When HgTe (F-43m) is measured, the band gap is 0.0 eV (300 K). Calculations on wurtzite HgTe (space group P63mc) with WC yield a calculated band gap of 0.00 eV.